r2SCAN with HSE06 band edges gives a magnesium substitutional on gallium in GaAl2N3 (space group Cm, No. 8) (Wyckoff 2a (0.33, 0, 0.66), at the chemical potential limit that most favors the defect) (remark: further charges may be stable) a formation energy with the Fermi level at midgap of 0.69 eV.

DD-RSH-CAM predicts that a chromium substitutional on copper in Cu3PSe3S (space group Cm, No. 8) (Wyckoff site 4b, x = 0.02, y = 0.26, z = 0.53) has a transition level ε(+/0) measured from the VBM of 0.94 eV and a transition level ε(+/0) measured down from the CBM of 0.36 eV.

r2SCAN predicts that AgAlSeS (space group Cc, No. 9) has a polaron mass for holes of 1.1 m_e.

HSE06 + SOC gives n-type conduction in marcasite-type FeSe2 a (S²σ/τ)_max at T = 300 K subject to abs(S) ≥ 100 μV/K of 6.6 ×10¹⁰ W/(m K² s).